DFT results

| compound | symmetry | functional | result | measured |
|---|---|---|---|---|
| Sc3AlO6 | Pm | PBEsol | crystallographic density D_x 3.737 g/cm³; nearest-neighbor distance averaged over all atoms 1.984 Å; lattice parameter a 5.906 Å; cell parameter along the b axis 3.232 Å; lattice parameter c 6.329 Å; angle between the a and c axes of the conventional cell 108.5 ° | - |
| BaVSb2 | I4/mmm | PBEsol | crystallographic density D_x 6.348 g/cm³; nearest-neighbor distance averaged over all atoms 2.968 Å; lattice parameter a 4.225 Å; lattice parameter c 25.31 Å; V-site bond length averaged over the 4 nearest neighbours 2.712 Å | - |
| alpha-strontium | - | PBE | crystallographic density D_x 2.662 g/cm³; nearest-neighbor distance averaged over all atoms 4.260 Å; lattice parameter a 6.024 Å; Sr-site bond length averaged over the 12 nearest neighbours 4.260 Å | density 2.63 g/cm³ (FCC, 298 K), a = 6.08 Å (fcc) |
| Zr3C | P6322 | PBE | crystallographic density D_x 6.223 g/cm³; nearest-neighbor distance averaged over all atoms 2.303 Å; lattice parameter a 5.740 Å; lattice parameter c 5.343 Å; C-site bond length averaged over the 6 nearest neighbours 2.303 Å | - |
| ScAl2N3 | P3m1 | PBEsol | crystallographic density D_x 3.333 g/cm³; nearest-neighbor distance averaged over all atoms 1.925 Å; lattice parameter a 3.193 Å; lattice parameter c 7.954 Å; Sc-site bond length averaged over the 4 nearest neighbours 2.047 Å | - |
| CuAuO2 | R-3m | PBE | crystallographic density D_x 8.250 g/cm³; nearest-neighbor distance averaged over all atoms 1.911 Å; lattice parameter a 3.536 Å; lattice parameter c 16.31 Å; Au-site bond length averaged over the 6 nearest neighbours 2.238 Å | - |
| GaAlSb2 | P-4m2 | PBEsol | crystallographic density D_x 4.879 g/cm³; nearest-neighbor distance averaged over all atoms 2.657 Å; lattice parameter a 4.349 Å; lattice parameter c 12.25 Å; Sb-site bond length averaged over the 4 nearest neighbours 2.659 Å | - |
| MoTaSe4 | P-6m2 | PBE+D3(BJ) | crystallographic density D_x 8.007 g/cm³; nearest-neighbor distance averaged over all atoms 2.560 Å; lattice parameter a 3.352 Å; lattice parameter c 12.64 Å; Ta-site bond length averaged over the 6 nearest neighbours 2.580 Å | - |